α-gallium sesquioxide, substitutional Al impurity at the Ga site, neutral charge state by r²SCAN -> on-site spring constant k_min of aluminum in the most compliant direction 16.3 eV/Å², on-site IFC of Al (intermediate axis) 18.6 eV/Å², on-site force constant of Al along the stiffest direction 18.6 eV/Å²
4H-carborundum, substitutional Al impurity at the C site, 4H structure, defect on C_h with net charge +1 and 2 unpaired electrons by r²SCAN -> on-site spring constant k_min of aluminum in the most compliant direction 15.0 eV/Å², on-site IFC of Al (intermediate axis) 15.0 eV/Å², on-site force constant of Al along the stiffest direction 23.3 eV/Å²
bixbyite diindium trioxide, Al interstitial, net charge +3 e by r²SCAN -> on-site spring constant k_min of aluminum in the most compliant direction 28.0 eV/Å², on-site IFC of Al (intermediate axis) 32.3 eV/Å², on-site force constant of Al along the stiffest direction 34.2 eV/Å²